Computed values

RPBE run on F located at the Σ5 (001) twist grain boundary of fcc Ir, area per solute atom of 0.74 nm² (remark: the same calculation in r2SCAN missed its lab check) finished: minimum segregation energy over all sites, relative to a substitutional site in bulk Ir (negative if bound) = -1.49 eV
r2SCAN run on Co at the coincidence heterointerface of Ir(111) on Si-terminated 3C-SiC(111), substitutional at the most loosely packed Ir site, 0.77 nm² per solute, 4:3 supercell matching, rotation 30°, in-plane strain in SiC of 1.9% and 1.9% (remark: not checked against measurements; an idealized interface, with no sites tried inside the SiC) finished: segregation energy from substitutional solution in bulk iridium (negative when the solute is bound) = -0.24 eV
PBEsol run on interfacial Th in the Ir(111)/Ta-TaN(0001) coincidence interface (Ta-terminated TaN, WC structure type), one solute per 1.02 nm² of interface, lattice-matched at 16:13 surface cells with a 13.9° twist, mismatch strain of 2.7% and 2.7% taken up by TaN (remark: not checked against measurements; an idealized interface, with no sites tried inside the TaN) finished: minimum segregation energy over all sites, relative to a substitutional site in bulk Ir (negative if bound) = -0.68 eV
r2SCAN run on Ti segregant at the O-terminated Ir(111)/SiO2(0001) coincidence interface (SiO2 as α-quartz), substituting on the most compressed Ir site, one solute atom per 0.83 nm², matched at 13:4 surface cells, rotated by 13.9°, SiO2 strained by -0.4% and -0.4% (remark: not checked against measurements; an idealized interface, with no sites tried inside the SiO2; the partner has distorted) finished: segregation energy from substitutional solution in bulk iridium (negative when the solute is bound) = -0.97 eV
RPBE run on fluorine at the coincidence-lattice interface of iridium (111) with the (0001) face of β-phase Si3N4, one solute per 1.60 nm² of interface, lattice-matched at 25:3 surface cells with a 30° twist, mismatch strain of 3.2% and 3.2% taken up by Si3N4 (remark: not checked against measurements; an idealized interface, with no sites tried inside the Si3N4) finished: minimum segregation energy over all sites, relative to a substitutional site in bulk Ir (negative if bound) = -3.91 eV
PBEsol run on F at the coincidence interface of Ir(111) with Ti-terminated TiN(111), one solute atom per 1.02 nm², matched at 16:13 surface cells, rotated by 13.9°, TiN strained by 0.8% and 0.8% (remark: not checked against measurements; an idealized interface, with no sites tried inside the TiN) finished: minimum segregation energy over all sites, relative to a substitutional site in bulk Ir (negative if bound) = -2.95 eV
r2SCAN run on chlorine at the coincidence-lattice interface of iridium (111) with the aluminum-terminated (0001) face of α-phase Al2O3, substituting on the most compressed Ir site, one solute atom per 0.77 nm², matched at 3:1 surface cells, rotated by 30°, Al2O3 strained by -1.1% and -1.1% (remark: not checked against measurements; an idealized interface, with no sites tried inside the Al2O3; the cell's two interfaces act on each other across the thin layer) finished: segregation energy from substitutional solution in bulk iridium (negative when the solute is bound) = -0.63 eV
r2SCAN run on Cl at the coincidence interface of Ir(111) with bcc Ta(110), one impurity atom per 0.77 nm² at the lowest-energy interstitial site, commensurate at 6:5 surface unit cells, relative rotation 19.5°, Ta slab under 0.8% and -1.3% strain (remark: not checked against measurements; an idealized interface, with no sites tried inside the Ta) finished: segregation energy from substitutional solution in bulk iridium (negative when the solute is bound) = -2.09 eV